First-principles data

MgTe (F-43m, No. 216), -3% isotropic strain within the (111) plane by PBEsol on HSE06 bands+SOC (remark: doubtful) → hole mobility at 300 K (normal to the strained plane) 22.88 cm²/(V s)
ordered Sc0.75In0.25N (Pmmm, No. 47), -2.4% isotropic strain within the (010) plane by PBEsol on HSE06 bands+SOC (remark: doubtful) → hole mobility at 300 K (normal to the strained plane) 73.58 cm²/(V s)
HfSnS4 (P-3m1), +1% biaxial strain in the (0001) plane by PBEsol on HSE06 bands+SOC (remark: doubtful) → hole mobility at 300 K (normal to the strained plane) 31.76 cm²/(V s)